DFT results

Crystal, Symmetry, Case, Functional, Remark, Result
amorphous indium gallium oxide with an atomic In:Ga ratio of 1:5, -, "O atom (bonded to 1 In and 2 Ga; 2.74 Å from the defect) at interstitial H (charge +1; as a hydroxyl; nearest metals Ga at 2.2 Å, Ga at 2.5 Å, In at 2.6 Å, Ga at 2.8 Å and Ga at 3.0 Å)", HSE06 on r2SCAN geometries, such values missed their lab check; a learned potential made the glass, C_Q(¹⁷O) 5.56 MHz
monoclinic hafnium(IV) oxide, "P2_1/c, No. 14", "Os on the Hf site, charge 0, spin 1, about C1 symmetry, nucleus: O with 1 Os at 2.09 Å and 3 Hf at 2.16 to 2.29 Å, 2.09 Å from the atom with the most spin", HSE06, -, isotropic hyperfine interaction with the oxygen-17 nucleus -6.17 MHz; anisotropic ¹⁷O hyperfine coupling constant b (A∥ = a + 2b) 2.78 MHz; nuclear quadrupole coupling constant of ¹⁷O -2.84 MHz; asymmetry parameter η 0.41; Voronoi spin population of the atom 0.061 electrons; s-projected spin magnetization within the atom's PAW sphere 0.001 electrons